Simulation summary

At the PET-OMAD-S (machine-learned potential) level, BaAg3Pb (space group I4mm) (remark: without LO-TO splitting) shows a top zone-centre optical mode of 146 1/cm.